Q: What does optB88-vdW//rev-vdW-DF2 give for the reaction MoOCl4(g) + 2 SiH4(g) → Mo(s) + 2 SiCl2(g) + 4 H2(g) + 1/2 O2(g) (remark: this method missed its lab check, putting depositions too far uphill)?
A: The reaction energy from total electronic energies is 3.04 eV, the ΔG_rxn (200 °C, each gas at 1 bar) is 0.60 eV, the ΔG_rxn (300 °C, each gas at 1 bar) is 0.14 eV and the ΔG_rxn (400 °C, each gas at 1 bar) is -0.33 eV.

Task: estimate the rev-vdW-DF2 result for the reaction 13/2 RhSi(s) + Rh(acac)(CO)2(g) → 3/2 Rh5Si3(s) + 2 SiO2(s) + 21/4 C(s) + 7/4 CH4(g) (acac: acetylacetonate) (remark: this method missed its lab check, putting depositions too far uphill).
Answer: reaction energy from total electronic energies -10.67 eV, ΔG_rxn (200 °C, each gas at 1 bar) -10.49 eV, ΔG_rxn (300 °C, each gas at 1 bar) -10.44 eV and ΔG_rxn (400 °C, each gas at 1 bar) -10.39 eV

Task: estimate the r2SCAN+rVV10//rev-vdW-DF2 result for the reaction IrF6(g) + 2 NH3(g) → Ir(s) + N2(g) + 6 HF(g) (remark: this method missed its lab check, putting depositions too far uphill).
Answer: reaction energy from total electronic energies -3.91 eV, ΔG_rxn (200 °C, each gas at 1 bar) -6.82 eV, ΔG_rxn (300 °C, each gas at 1 bar) -7.38 eV and ΔG_rxn (400 °C, each gas at 1 bar) -7.93 eV

Q: What does RPBE//rev-vdW-DF2 give for the reaction Ru(PF3)5(g) + 15/2 N2H4(g) → Ru(s) + 15/2 N2(g) + 5 PH3(g) + 15 HF(g) (remark: this method missed its lab check, putting depositions too far uphill)?
A: The reaction energy from total electronic energies is 3.64 eV, the ΔG_rxn (200 °C, each gas at 1 bar) is -12.31 eV, the ΔG_rxn (300 °C, each gas at 1 bar) is -15.08 eV and the ΔG_rxn (400 °C, each gas at 1 bar) is -17.87 eV.

Q: What does r2SCAN+rVV10//rev-vdW-DF2 give for the reaction Rh(CH2CHCH2)(CO)2(g) + 5/2 chd(g) → Rh(s) + 5/2 C6H6(g) + CH3CHCH2(g) + 2 CO(g) + 2 H2(g) (chd: 1,3-cyclohexadiene) (remark: this method missed its lab check, putting depositions too far uphill)?
A: The reaction energy from total electronic energies is 0.37 eV, the ΔG_rxn (200 °C, each gas at 1 bar) is -2.53 eV, the ΔG_rxn (300 °C, each gas at 1 bar) is -3.03 eV and the ΔG_rxn (400 °C, each gas at 1 bar) is -3.54 eV.

Q: What does RPBE//rev-vdW-DF2 give for the reaction Ni(acac)2(g) + 2 SiH3N(CH3)2(g) → NiSi2(s) + 2 CH3C(O)CHCCH2(g) + 2 CH3NCH2(g) + 3 H2(g) + 2 H2O(g) (acac: acetylacetonate) (remark: this method missed its lab check, putting depositions too far uphill)?
A: The reaction energy from total electronic energies is 4.08 eV, the ΔG_rxn (200 °C, each gas at 1 bar) is -0.74 eV, the ΔG_rxn (300 °C, each gas at 1 bar) is -1.63 eV and the ΔG_rxn (400 °C, each gas at 1 bar) is -2.52 eV.

Q: What does optB88-vdW//rev-vdW-DF2 give for the reaction Sc(Me-amd)3(g) + 3 Al(C2H5)3(g) → Al3Sc(s) + 3 CH3CHNCH3(g) + 9 C2H4(g) + 3 HCN(g) + 6 H2(g) (Me-amd: N,N'-dimethylacetamidinate) (remark: this method missed its lab check, putting depositions too far uphill)?
A: The reaction energy from total electronic energies is 16.32 eV, the ΔG_rxn (200 °C, each gas at 1 bar) is 3.43 eV, the ΔG_rxn (300 °C, each gas at 1 bar) is 1.16 eV and the ΔG_rxn (400 °C, each gas at 1 bar) is -1.10 eV.

Task: estimate the r2SCAN+rVV10//rev-vdW-DF2 result for the reaction MoOCl4(g) + 6 SiHCl3(g) + H2(g) → MoSi2(s) + 4 SiCl4(g) + 6 HCl(g) + H2O(g) (remark: this method missed its lab check, putting depositions too far uphill).
Answer: reaction energy from total electronic energies 0.77 eV, ΔG_rxn (200 °C, each gas at 1 bar) -0.65 eV, ΔG_rxn (300 °C, each gas at 1 bar) -0.96 eV and ΔG_rxn (400 °C, each gas at 1 bar) -1.26 eV

Q: What does optB88-vdW//rev-vdW-DF2 give for the reaction 2 Ru(Me-amd)2(CO)2(g) + 3 SiH2I2(g) → Ru2Si3(s) + 4 CH3NCCH2(g) + 4 HCN(g) + 4 CO(g) + 9 H2(g) + 3 I2(g) (Me-amd: N,N'-dimethylacetamidinate) (remark: this method missed its lab check, putting depositions too far uphill)?
A: The reaction energy from total electronic energies is 18.51 eV, the ΔG_rxn (200 °C, each gas at 1 bar) is 3.77 eV, the ΔG_rxn (300 °C, each gas at 1 bar) is 1.18 eV and the ΔG_rxn (400 °C, each gas at 1 bar) is -1.41 eV.

Q: What does r2SCAN+rVV10//rev-vdW-DF2 give for the reaction 5/2 [AlCl3]2(g) + TiF4(g) + 13/2 H2(g) → Al3Ti(s) + 2 AlClF2(g) + 13 HCl(g) (remark: this method missed its lab check, putting depositions too far uphill)?
A: The reaction energy from total electronic energies is 16.23 eV, the ΔG_rxn (200 °C, each gas at 1 bar) is 12.50 eV, the ΔG_rxn (300 °C, each gas at 1 bar) is 11.74 eV and the ΔG_rxn (400 °C, each gas at 1 bar) is 10.99 eV.

Task: estimate the rev-vdW-DF2 result for the reaction Co(CH2CHCH2)(CO)3(g) + 2/3 Si3H8(g) → CoSi2(s) + CH3CHCH2(g) + 3 CO(g) + 13/6 H2(g) (remark: this method missed its lab check, putting depositions too far uphill).
Answer: reaction energy from total electronic energies 0.14 eV, ΔG_rxn (200 °C, each gas at 1 bar) -2.72 eV, ΔG_rxn (300 °C, each gas at 1 bar) -3.27 eV and ΔG_rxn (400 °C, each gas at 1 bar) -3.81 eV

Task: estimate the r2SCAN+rVV10//rev-vdW-DF2 result for the reaction Ti(N(CH3)2)3Cp(g) + 2 SiH2I2(g) → TiSi2(s) + CpH(g) + 3 CH3NCH2(g) + H2(g) + 4 HI(g) (remark: this method missed its lab check, putting depositions too far uphill).
Answer: reaction energy from total electronic energies 7.34 eV, ΔG_rxn (200 °C, each gas at 1 bar) 2.70 eV, ΔG_rxn (300 °C, each gas at 1 bar) 1.87 eV and ΔG_rxn (400 °C, each gas at 1 bar) 1.04 eV

Q: What does RPBE//rev-vdW-DF2 give for the reaction TiCpCl3(g) + 3/2 [AlI3]2(g) + 9/2 H2(g) → TiAl(s) + AlCp(g) + AlCl3(g) + 9 HI(g) (remark: this method missed its lab check, putting depositions too far uphill)?
A: The reaction energy from total electronic energies is 10.42 eV, the ΔG_rxn (200 °C, each gas at 1 bar) is 7.13 eV, the ΔG_rxn (300 °C, each gas at 1 bar) is 6.53 eV and the ΔG_rxn (400 °C, each gas at 1 bar) is 5.94 eV.

Q: What does RPBE//rev-vdW-DF2 give for the reaction 3 IrF6(g) + 19 SiH2I2(g) → Ir3Si5(s) + 9/2 SiF4(g) + 19/2 SiI4(g) + 19 H2(g) (remark: this method missed its lab check, putting depositions too far uphill)?
A: The reaction energy from total electronic energies is -42.32 eV, the ΔG_rxn (200 °C, each gas at 1 bar) is -46.47 eV, the ΔG_rxn (300 °C, each gas at 1 bar) is -47.23 eV and the ΔG_rxn (400 °C, each gas at 1 bar) is -48.02 eV.

Task: estimate the optB88-vdW//rev-vdW-DF2 result for the reaction TaBr5(g) + 2 SiCl4(g) + 13/2 H2(g) → TaSi2(s) + 5 HBr(g) + 8 HCl(g) (remark: this method missed its lab check, putting depositions too far uphill).
Answer: reaction energy from total electronic energies 9.41 eV, ΔG_rxn (200 °C, each gas at 1 bar) 6.68 eV, ΔG_rxn (300 °C, each gas at 1 bar) 6.12 eV and ΔG_rxn (400 °C, each gas at 1 bar) 5.57 eV